Computed values

## PuNi3-type Ni₃Y
r2SCAN results
interband contribution to ε2 at 0.5 eV: 87
interband contribution to ε2 at 0.75 eV: 66
interband contribution to ε2 at 1 eV: 50
interband contribution to ε2 at 1.25 eV: 37
interband contribution to ε2 at 1.5 eV: 31
interband contribution to ε2 at 2 eV: 23

## Sm3ReO8 [P21/c]
r2SCAN results
average atomic basin volume of samarium from Bader analysis: 14.8 Å3
average atomic basin volume of rhenium from Bader analysis: 8.5 Å3
average atomic basin volume of oxygen from Bader analysis: 12.6 Å3